- TiHf5S6 (P-62m), (0001) in-plane biaxial strain of +1%: hybrid DFT (HSE06) (remark: without LO-TO splitting) highest Γ-point phonon frequency 361 1/cm
- Cd3MgS2Se2 (R3m): PET-OMat-S (machine-learned potential) heat of formation -0.80 eV per atom
- Nb2ZrSe4Te2 (P3m1): rVV10 C33 49.53 GPa, C44 15.09 GPa, Hill-averaged Poisson ratio 0.244
- BiAlZn2O6 (R3): DFT-PBEsol directionally averaged hole effective mass (harmonic mean) 2.170 m_e, Hill-averaged shear modulus GH 47.51 GPa, Hill-averaged Young's modulus 129.6 GPa, C11 295.6 GPa, C12 137.8 GPa